r2SCAN run on Cs8Zr4Ti6Si6O35Te (P1, No. 1) finished: volume per atom = 17.4 A^3/atom